DFT results

Formula & Symmetry & System & Method & Theoretical band gap [eV] \\
\hline
monoclinic AgInS3Zn & Cm & - & DFT (LDA) & 0.28 \\
tetragonal Cu2GaGeLa & I4mm & lattice fixed to that of LaRh2GaGe & DFT-HSE06 & 0.00 \\